Within r²SCAN, a substitutional Cu impurity at the Ga site (CuGa) in β-Ga2O3 (#12) (Ga site type: 6 × O at mean 2.00 Å, spin polarization 2 μB at q = 0 and 1 μB at q = -1) (remark: the host also self-traps holes; such energies were too low in their lab check) is found to have a vertical emission energy for radiative capture of a hole by the defect in charge state -1 of 0.97 eV and an E_opt (vertical), hole photoionization to the valence band from charge 0 of 2.68 eV. A vacancy of Si next to a vacancy of Si in zinc-blende SiGe (F-43m) (an ordered alloy, net spin 1 μB at charge +1 and 0 μB at charge 0) was studied in HSE06 (remark: the same atoms are lower as another defect; it has rearranged away from the named sites; the spin is unsure; may be a broken-symmetry spin state; such energies were too low in their lab check), where its vertical emission energy for radiative capture of an electron by the defect in charge state +1 equals 0.88 eV and its E_opt (vertical), hole photoionization to the valence band from charge +1 equals 0.21 eV.